{"formula": "RbSbTe₂", "sg": "R3̄m, no. 166", "xc": "r2SCAN", "calculated density [g/cc]": 5.088, "average nearest-neighbor distance [Å]": 3.250, "unit-cell parameter a [Å]": 4.509, "lattice parameter c [Å]": 25.71, "average of the 6 shortest interatomic distances from the Rb site [Å]": 3.667}
{"formula": "MgCu₂VTe₄", "sg": "I4̄2m, no. 121", "case": "keeping the MgCu₂SnTe₄ lattice", "xc": "PBEsol", "electronic density of states near the Fermi level (within about 0.2 eV) [states/eV per atom]": 0.475, "near-E_F spin polarization [%]": 95.97, "maximum local spin moment [μ_B]": 1.384}